Simulation summary

OH-terminated SiO<sub>2</sub>(101) (α-cristobalite, single silanols, 4.9 OH nm⁻²), etch step (*CH2)SiF2(CH3) + HCl(g) → *CH3 + SiClF2(CH3)(g) (HCl breaking the last Si-C back bond), supercell cross-section 1.63 nm²; RPBE//r2SCAN+rVV10 (remark: not checked against measurements); adsorption energy before reaction (negative if bound) -0.09 eV; reaction energy (from the separated reactants to the separated products) -0.99 eV; reaction energy (from the separated reactants to the adsorbed products, before desorption) -0.82 eV; desorption energy of the gaseous product -0.17 eV
otherwise Cl-covered Si(001)-2×1, reaction SnH4(g) → SnH3* + H* (dissociative adsorption) at the two atoms of one dimer (bare Si and bare Si), 2.36 nm² cell; RPBE//r2SCAN+rVV10 (remark: not checked against measurements); adsorption energy before reaction (negative if bound) -0.28 eV; reaction energy (from the separated reactants to the product) -1.92 eV
β-Si3N4(0001) with 6.0 NH2 and 6.0 NH per nm², reaction N-SiH2I* + NH2 → N-SiH2(NH2)* + I (ligand's substitution by a radical; following N-H* + SiH2I2 → N-SiH2I* + HI; the grafted Si is bonded to one NH of the surface), 1.50 nm² cell; HSE06-D3(BJ)//r2SCAN+rVV10 (remark: not checked against measurements); adsorption energy before reaction (negative if bound) -0.12 eV; reaction energy (from the separated reactants to the separated products) -0.85 eV
(2×1) Si<sub>0.5</sub>Ge<sub>0.5</sub>(100) with one hydrogen atom chemisorbed on each atom of the surface dimers, etch step (*Ge)(*GeH)(*Si)Si(OH) + H2O(g) → (*Ge)(*GeH)Si(OH)2 + *SiH (H2O breaking the Si-Si back bond), Si site, nearest neighbors before the step: O 1.66 Å, Si 2.36 Å, Ge 2.40 Å, Ge 2.47 Å, bond broken: 2.36 Å, cell area: 1.22 nm²; HSE06-D3(BJ)//r2SCAN+rVV10 with a ωB97M-V cluster correction (remark: not checked against measurements; one random arrangement of the alloy); adsorption energy before reaction (negative if bound) -0.47 eV; reaction energy (from the separated reactants to the product) -0.54 eV